Calculated properties

amorphous In-Ga-Zn-O (In:Ga:Zn = 1:3:6), O atom (bonded to 2 Ga and 1 Zn; 3.42 Å from the defect) at interstitial H (charge +1; as a hydroxyl; nearest metals Zn at 2.3 Å, Zn at 2.4 Å, Zn at 2.8 Å, Zn at 2.9 Å and In at 2.9 Å) / HSE06 on r2SCAN geometries (remark: such values missed their lab check; a learned potential made the glass) / ¹⁷O NMR quadrupolar coupling parameter C_Q 5.91 MHz
bixbyite In2O3 in Ia-3, N on O's site next to Zn on In's site, charge +1, spin 1/2, on the In site with 6 O at a mean 2.19 Å, about C1 symmetry, nucleus: N with 1 O at 1.37 Å and 2 In at 2.27 to 2.29 Å, part of the defect and with the most spin / r2SCAN on HSE06 geometries (remark: in a test radical the isotropic part was over 25% off the all-electron value) / ¹⁴N Fermi contact hyperfine constant 51.5 MHz / ¹⁴N dipolar HFCC A_dip (A∥ = A_iso + 2A_dip) 34.7 MHz
β-Si3N4(0001) slab capped with 6.0 OH/nm² and 6.0 NH/nm², etch step (*N)2(*NH)SiF + HF(g) → (*N)2SiF2···*NH2 (HF adding across the Si-N back bond (to *NH), with a neighbouring group of the surface as the proton's relay), 1.50 nm² supercell / RPBE//r2SCAN+rVV10 (remark: r2SCAN+rVV10 missed its lab check on barriers; the surface is metastable, as it has a lower form) / energy barrier from the adsorbed reactants to the transition state 1.42 eV
CHCHCHCCHCH(ads) → CHCHCCHCCH(ads) + H(ads) on the Rh(100) surface / harmonic transition-state theory on optB88-vdW//rev-vdW-DF2 (remark: the same calculation in rev-vdW-DF2 missed its lab check on barriers) / log10 of the forward rate constant in s⁻¹ at 200 °C 7.1 / log10 of the forward rate constant in s⁻¹ at 300 °C 8.1 / log10 of the forward rate constant in s⁻¹ at 400 °C 8.9 / log10 of the site-normalized backward rate constant in s⁻¹ at unit coverages, 300 °C 5.1
the aqueous cleavage of the Ge-Ge bond of GeH(GeH3)(OH)-GeH3 (a cluster model of germanium) by NH2O⁻, 3 further explicit waters, etchant at 1 mol/L, associative path / r2SCAN-D4/SMD//B3LYP-D4 (remark: this method missed its lab check; no saddle was found, so a constrained structure stands in for it) / ΔG of TS1 for Ge-O bond formation at 25 °C with respect to the separate reactants 23.0 kJ mol⁻¹
gaseous AlH(NH3), name: amminehydridoaluminium / binary-encounter-Bethe (BEB) theory on G0W0 levels//ωB97X-D3(BJ) (remark: not checked against measurements) / σ_ion (total, electron impact, 50 eV) 8.52 Å² / σ_ion (total, electron impact, 70 eV) 8.25 Å² / σ_ion (total, electron impact, 100 eV) 7.48 Å² / σ_ion (total, electron impact, 200 eV) 5.44 Å² / σ_ion (total, electron impact, 500 eV) 3.00 Å² / σ_ion (total, electron impact, 1000 eV) 1.78 Å²
titanium-doped Hf0.5Zr0.5O2 in the polar Pca2_1 phase, Ti on 12.5% of cation sites, (001) film, -2% biaxial strain, Hf14Zr14Ti4O64 SQS cell, homogeneous polarization switching with polar and spacer layers interchanged / HSE06 on r2SCAN+rVV10 geometries (remark: not checked against measurements) / switching barrier Eb 64.3 meV per formula unit
oxidative attack of H2O2 together with NH3 on the Si–Si bond of the silicon model cluster SiF3-SiH3 in water, stepwise oxidation by 1 molar preassociated etchant with 3 added explicit waters / DLPNO-CCSD(T)/CBS//B3LYP-D4 plus ωB97M-V/SMD solvation (remark: this method missed its lab check; the change with temperature is unreliable; a deeper minimum may come first, from which it would be higher) / decadic logarithm of the Eyring–Polanyi rate per bond in s⁻¹ at 80 °C with the pre-formed etchant complex at 1 mol dm⁻³ 5.3
F on O's site in amorphous In-Ga-Zn oxide (In:Ga:Zn = 1:2:1), at an O site originally bonded to Ga at 1.84 Å, Zn at 1.92 Å, In at 2.10 Å / HSE06 (remark: a learned potential made the glass; not checked against measurements; one site in one model; one of its charges may have a lower form; includes a lasting rearrangement of the glass) / (+/-) transition level below the conduction band -0.61 eV
amorphous In-Ga-Zn-O (In:Ga:Zn = 4:2:3), O vacancy holding one H (charge 0; as H on metal; the missing O was bonded to 3 In and 1 Zn; nearest metals In at 1.9 Å, In at 2.4 Å, Zn at 2.5 Å, In at 2.6 Å and Zn at 3.6 Å) / r2SCAN (remark: not checked against measurements; a learned potential made the glass; it may ionize in a larger cell; this form is never the stable one in HSE06) / In, Ga and H hyperfine-induced ESR width (SD of the full spectrum about its centre) 680.9 mT / standard deviation of the full EPR spectrum due to In, Ga and H hyperfine splittings excluding the largest-contributing nucleus 26.4 mT / effective fraction of the ~170-atom cell over which the spin is delocalised (participation ratio) 0.026
protonolysis reaction YCl3(g) + HI(g) → YCl2I(g) + HCl(g) / collision-limit rate theory on ωB97M-V//ωB97X-D3(BJ) (remark: this method missed its lab check on rates; no saddle was found, and the real rate may be far lower) / decadic logarithm of an upper limit on the reaction rate constant in cm³ per molecule per second at 100 °C in the high-pressure limit -10.5 / decadic logarithm of an upper limit on the reaction rate constant in cm³ per molecule per second at 200 °C in the high-pressure limit -10.2 / decadic logarithm of an upper limit on the reaction rate constant in cm³ per molecule per second at 300 °C in the high-pressure limit -10.1 / decadic logarithm of an upper limit on the reaction rate constant in cm³ per molecule per second at 400 °C in the high-pressure limit -9.9
amorphous In-Ga-Zn-O (In:Ga:Zn = 2:1:1), Ga atom (bonded to 4 O; 3.32 Å from the defect) at an O vacancy with one H 3.7 Å away (charge -1; as H on metal; the missing O was bonded to 1 In, 1 Ga and 1 Zn; the metals nearest to the vacant site are In at 2.2 Å, In at 2.6 Å, Ga at 3.3 Å, Zn at 3.6 Å and Ga at 3.8 Å) / r2SCAN (remark: not checked against measurements; a learned potential made the glass; it may ionize in a larger cell; metals trap two of the electrons, and in HSE06 such forms are almost never as stable as charge +1; includes a lasting rearrangement of the glass; without the cell's charged background, about 0.2 eV higher per unit of positive charge; with the core hole its sign may differ) / Ga 1s binding energy shift in the initial-state approximation, relative to the Ga mean in the pristine film -0.16 eV / Ga 1s binding energy shift without final-state effects, relative to the same atom in the absence of the defect -0.35 eV
pristine Al(111), ordered monolayer of the carboxylic acid C12H24O3 (R-COOH → RCOO* + ½ H2, R = 11-hydroxyundecyl) / BEEF-vdW on rev-vdW-DF2 geometries (remark: not checked against measurements; a thicker slab binds a little more weakly; a small difference, which magnifies errors) / grafting energy per additional molecule between grafting densities of 3.63 and 4.15 nm⁻² (negative = favourable) -1.9 eV / grafting energy per additional molecule between grafting densities of 4.15 and 4.84 nm⁻² (negative = favourable) -1.9 eV
one N atom on free-standing monolayer h-BN with a four-atom hole (one B and its three neighbours), at the transition state for passing through / r2SCAN+rVV10 (remark: bonds of the sheet break open; changing places with one of the sheet's atoms may be far easier) / distance from the midplane of the sheet 0.00 Å / Bader charge q on the N atom -1.61 e / magnetic moment on N within the projector augmented-wave sphere 0.65 Bohr magnetons / shortest distance between the guest N and the B atoms of the sheet 1.39 Å / maximum atomic displacement in the sheet 0.28 Å / membrane deformation energy 1.09 eV
zinc-blende Si0.5Ge0.5 in F-43m, Nb incorporated on the Si sublattice, ordered alloy, q = +1 / r2SCAN (remark: such values missed their lab check; one k-point can split like atoms by about 0.3 eV) / mean initial-state Ge 2p binding energy shift of 3 atoms at 2.5 Å from the defect centre, relative to the pristine crystal 0.03 eV / initial-state chemical shift of the germanium 2p binding energy for one atom 2.8 Å from the centre of the defect, referenced to the perfect lattice 0.43 eV / mean initial-state Ge 2p binding energy shift of 3 atoms at 3.8 Å from the defect centre, relative to the pristine crystal 0.32 eV / mean initial-state Ge 2p binding energy shift of 3 atoms at 5.5 Å from the defect centre, relative to the pristine crystal 0.37 eV
wet-etch step in which aqueous F⁻ together with NH4⁺ breaks the Si-Ge bond of Si(GeH3)3-GeH3 (cluster model for SiGe), 3 extra explicit H2O, [preassociated etchant] = 1 M, associative mechanism / PBE0-D3(BJ)/SMD//B3LYP-D4 (remark: this method missed its lab check) / relative free energy of the product complex (PC) at 25 °C, with the sum of the isolated reactants set to zero 33.9 kJ mol⁻¹
[Mn(H3SiO4)(OH)(H2O)4](aq), octahedral, sextet, ligand bound by 1 O, protonated at O ×3; ligand, in any protonation state: silicate / B3LYP-D4/C-PCM with no outer waters / highest harmonic frequency 3836 cm-1
gaseous GaMe2(iPr-amd), name: (N,N'-diisopropylacetamidinato)dimethylgallium / binary-encounter-Bethe (BEB) theory on G0W0 levels//ωB97X-D3(BJ) (remark: not checked against measurements) / σ_ion (total, electron impact, 50 eV) 34.9 Å² / σ_ion (total, electron impact, 70 eV) 36.9 Å² / σ_ion (total, electron impact, 100 eV) 35.9 Å² / σ_ion (total, electron impact, 200 eV) 28.7 Å² / σ_ion (total, electron impact, 500 eV) 17.0 Å² / σ_ion (total, electron impact, 1000 eV) 10.4 Å²
an α-In2Se3-type monolayer of Al2SeTe2 (Se-Al-Te-Al-Te from the bottom), the polar form is the one with its fourfold metal below, in a form that is polar, but stacked as AbBaC, on the polar form's lattice / r2SCAN+rVV10 (remark: not checked against measurements) / E − E_polar -9.44 meV per 5-atom cell
m-HfO2, Mg–Cu defect pair (Mg_{Hf}–Cu_{i}), charge 0, spin 1/2, about C1 symmetry, nucleus: Hf with 7 O at 2.07 to 2.22 Å and 1 Cu at 2.65 Å, 2.65 Å from the atom with the most spin / DD-PBE0 on HSE06 geometries (remark: hardly checked against measurements for such a metal; the isotropic part lacks core polarization) / isotropic component of the ¹⁷⁷Hf hyperfine tensor -4.40 MHz / ¹⁷⁷Hf anisotropic hyperfine parameter b (A∥ = a + 2b) -0.23 MHz
amorphous In-Ga-Zn-O (In:Ga:Zn = 2:3:1), Ga atom (bonded to 4 O; 2.83 Å from the defect) at interstitial H (charge -1; as H on metal; nearest metals In at 1.8 Å, In at 2.1 Å, Ga at 2.7 Å, Ga at 2.8 Å and In at 3.2 Å) / r2SCAN (remark: such values missed their lab check; a learned potential made the glass; the structure isn't a minimum in HSE06; usually not the lowest form at this charge; includes a lasting rearrangement of the glass) / C_Q (e²qQ/h) of ⁷¹Ga -22.2 MHz / asymmetry ηQ of the quadrupole coupling tensor 0.77
Si-O scission of Si(CH2OH)(OH)2-OSiH3 by H2O in pure water, modelling a low-k film or a silane-derived monolayer, 3 additional explicit water molecules, pure water, associative mechanism / PBE0-D3(BJ)/SMD//B3LYP-D4 (remark: this method missed its lab check; the change with temperature is unreliable) / log10 of the per-bond transition state theory rate in s⁻¹ at 80 °C in pure H2O 0.3 / log10 of the per-bond transition state theory rate in s⁻¹ at 160 °C in pure H2O 0.7
reaction Ru(Me-amd)2(CO)2* → Ru(CH3NC(CH3)NCH2)(Me-amd)(CO)2* + H* on Ru(0001) precovered with 7.5 O per nm², 1.59 nm² cell, Me-amd: N,N'-dimethylacetamidinate / RPBE//rev-vdW-DF2 (remark: the clean surface was searched harder than the layer) / coverage-induced shift of the transition-state energy from its clean-surface value, both relative to the gas phase 1.75 eV
clean TiN(100), surface N atom (bonded to 5 Ti, and to Zr of the adsorbate; 0.1 Å above the adsorbate-free surface's top heavy atom) beside the adsorbed product of the step Zr(NEtMe)4 → Zr(NEtMe)3* + NEtMe*, θ = 0.86 nm⁻² / r2SCAN+rVV10 (remark: the product may have lower forms) / smallest bonded N–Ti distance 2.12 Å / longest N–Ti bond length 2.22 Å / r(N_surf–Zr_ads) 2.12 Å
4H-SiC, P–P defect pair (P_{C}–P_{Si}), polytype: 4H, defect charge: +1, total spin: 1/2, C site: hexagonal, Si site: quasi-cubic, approx. defect point group: Cs / DD-PBE0 on HSE06 geometries (remark: this charge is never the stable one) / total carbon spin population 0.27 electrons / total phosphorus spin population 0.34 electrons / total silicon spin population 0.40 electrons
wurtzite ZnO, Ag–Ga defect pair (Ag_{Zn}–Ga_{Zn}), charge +1, spin 1/2, about C1 symmetry, nucleus: Ga with 4 O at 1.83 to 1.87 Å, part of the defect, 3.53 Å from the atom with the most spin / r2SCAN on HSE06 geometries (remark: the isotropic part lacks core polarization; in a test radical the isotropic part was over 25% off the all-electron value) / isotropic hyperfine parameter a(⁶⁹Ga) -2.00 MHz / axial hyperfine coupling constant b of ⁶⁹Ga (with A∥ = a + 2b) 0.24 MHz
amorphous Ga-Zn oxide (Ga:Zn = 1:2), O atom (bonded to 1 Ga and 3 Zn; 3.77 Å from the defect) at interstitial H (charge +1; as a hydroxyl; nearest metals Zn at 2.5 Å, Ga at 2.5 Å, Zn at 2.6 Å, Zn at 2.9 Å and Zn at 3.1 Å) / HSE06 on r2SCAN geometries (remark: such values missed their lab check; a learned potential made the glass) / ¹⁷O NMR quadrupolar coupling parameter C_Q -2.56 MHz
CHCC* dissociation into CH* and C2* on the Si/Ti-terminated Ti5Si3(0001) surface / rev-vdW-DF2 (remark: this method missed its lab check; the program warned about an electronic state) / Ea from the adsorbed reactant 1.44 eV
one H2 molecule on free-standing graphene with a divacancy whose 4 rim atoms each carry one H, fragments chemisorbed after dissociation / r2SCAN+rVV10 (remark: one such state, which may not be the lowest) / net spin magnetisation 0.00 Bohr magnetons
In-Ga-O in the amorphous phase (In:Ga at. ratio 1:5), O atom (bonded to 3 Ga; 3.15 Å from the defect) at interstitial H (charge -1; as a hydroxyl; nearest metals Ga at 2.3 Å, Ga at 2.8 Å, Ga at 2.8 Å, Ga at 2.8 Å and Ga at 3.2 Å) / HSE06 on r2SCAN geometries (remark: such values missed their lab check; a learned potential made the glass; the structure isn't a minimum in HSE06; metals trap two of the electrons, and in HSE06 such forms are almost never as stable as charge +1; the sign means little, as η is near 1) / ¹⁷O NMR quadrupolar coupling parameter C_Q -3.40 MHz
C on O's site near the interface of amorphous HfO2 on amorphous InGaZnO4, 6.1 Å into the amorphous InGaZnO4 from interface 1 / HISS (remark: one site in one model; shallow levels aren't counted; includes a wider rearrangement of the stack) / lowest-formation-energy charge state across the whole amorphous InGaZnO4 band gap 6 e
gas-phase protolysis Pt(MeCp)(CH3)(NH2)2 + NH3 → Pt(MeCp)(NH2)3 + CH4 / ωB97M-V//ωB97X-D3(BJ) (remark: this method missed its lab check on activation energies) / enthalpic barrier at 298 K from infinitely separated reactants along the singlet reaction path 199.0 kJ mol⁻¹